- Cu3YAl2O6 (space group C2/m): optPBE-vdW (remark: doubtful: the cell and its end members may not have kept one structure) energy of mixing from CuAlO2 and CuYO2 in the R-3m structure 78.38 meV/atom